DFT results

Q: What does HSE06 on r²SCAN geometries give for an O atom (bonded to 1 In, 1 Ga and 2 Zn at 1.92 to 2.19 Å) in amorphous 1:2:1 indium-gallium-zinc oxide (defect-free, quenched sample 5) (remark: such values missed their lab check; a learned potential made the glass)?
A: The nuclear quadrupole coupling constant C_Q of ¹⁷O is 1.36 MHz.